Simulation summary

crystal, space group, case, method, remark, surface energy [J/m2]
Ba₂PbF₆, Immm, "(100) facet, t_film = 4.3 Å", PET-MAD-S 1.6 (machine-learned potential), -, 0.43
MgPtNiAl, F4̄3m, "(110) facet, t_film = 8.5 Å", SevenNet-0 (machine-learned potential), -, 1.16
Fe₃Co₂Ni, P3m1, "(112̄0) facet, t_film = 3.7 Å", PET-OMat-S (machine-learned potential), not the ground state, 2.39
RuRh₃, P6₃/mmc, "(0001) facet, t_film = 8.6 Å", rev-vdW-DF2, doubtful: it includes the strain energy of another functional's geometry, 2.53
NbNi₄, Imma, "(001) facet, t_film = 6.1 Å", DFT (r2SCAN), -, 2.49
YAgSe₂, P4̄2₁m, "(001) facet, t_film = 4.3 Å", rSCAN, doubtful: it includes the strain energy of another functional's geometry, 0.32
BaLaPd2Ga2, P-3m1, "(11-20) surface, 4.5 Å film", MACE-MPA-0 (machine-learned potential), -, 0.71
Zr₄FeGa, P4/mcc, "(110) facet, t_film = 13.7 Å", N12, doubtful: it includes the strain energy of another functional's geometry, 1.72
Ni3Ga2Al, P4/mmm, "(110) surface, 4.0 Å film", HSE12, doubtful: it includes the strain energy of another functional's geometry, 1.54
NiBi (nickel bismuthide), Cmcm, "(100) facet, t_film = 9.2 Å", DFT (PBEsol), -, 0.89
La₄CoBi₂, I4/mmm, "(100) facet, t_film = 9.9 Å", DFT (r2SCAN), -, 0.74
TaSn2, P6422, "(0001) surface, 14.8 Å film", r²SCAN+SOC, -, 1.23
AcZnPO, P4/nmm, "(100) facet, t_film = 14.3 Å", r²SCAN+D3(BJ), doubtful: it includes the strain energy of another functional's geometry, 1.11
MnP-type tungsten phosphide, -, "(110) facet, t_film = 5.6 Å", hybrid DFT (HSE06), doubtful: it includes the strain energy of another functional's geometry, 2.50
Ba₂AgAuAs₂, P6̄m2, "(112̄0) facet, t_film = 6.8 Å", DFT (r2SCAN), -, 0.78
Li2BaGeO4, I-42m, "(100) surface, 10.8 Å film", r²SCAN+D3(BJ)-ATM, doubtful: it includes the strain energy of another functional's geometry, 0.99
Ag3Cd2BiO6, C2/m, "(010) surface, 5.1 Å film", MACE-MPA-0 (machine-learned potential), -, 0.52
LiO₃ (lithium ozonide), Imm2, "(010) facet, t_film = 5.0 Å", PET-OMat-S (machine-learned potential), -, 0.25
Au₆AgSn₈, R3̄, "(112̄0) facet, t_film = 8.1 Å", DFT (PBEsol), -, 0.62
Sr₂GdO₄, Pbam, "(100) facet, t_film = 6.1 Å", DFT (PBEsol), -, 1.24
SrMg₅In₂, Immm, "(010) facet, t_film = 13.0 Å", TM, doubtful: it includes the strain energy of another functional's geometry, 0.76
Ag₂CuInSe₄, I4̄2m, "(100) facet, t_film = 3.6 Å", optB88-vdW, doubtful: it includes the strain energy of another functional's geometry, 0.33
FeNi₅, Cmmm, "(010) facet, t_film = 10.4 Å", HSEsol, doubtful: it includes the strain energy of another functional's geometry, 2.70
InTeS, Cmcm, "(110) facet, t_film = 11.3 Å", DFT (PBEsol), -, 0.49
TiV₂WN₂, Imm2, "(100) facet, t_film = 7.9 Å", hybrid DFT (HSE06), doubtful: it includes the strain energy of another functional's geometry, 2.03
NbPtSi, Pnma, "(001) facet, t_film = 7.4 Å", DFT (PBEsol), -, 2.47
SrCo2N2, I4/mcm, "(101) surface, 12.1 Å film", DFT (PBEsol), -, 1.31
gamma-TeO2, P212121, "(100) surface, 8.6 Å film", r²SCAN+D4, -, 0.67
Ti₄CP₂N, P3̄m1, "(112̄0) facet, t_film = 4.7 Å", HSEsol, doubtful: it includes the strain energy of another functional's geometry, 2.49
Ti₃Ge, Cmcm, "(110) facet, t_film = 10.0 Å", DFT (PBEsol), -, 2.26
TaO₂ (tantalum dioxide), P2₁/c, "(010) facet, t_film = 9.6 Å", DFT (PBEsol), -, 1.25
ZrAuZn2, Fm-3m, "(110) surface, 6.7 Å film", r²SCAN+SOC, -, 1.29